C<sub>2</sub>P<sub>4</sub>O<sub>4</sub>Se<sub>3</sub> in C2/c, monoclinic
functional: r2SCAN+D4
remark: doubtful
mean electronic relative permittivity: 4.377
long-wavelength refractive index (mean over directions): 2.092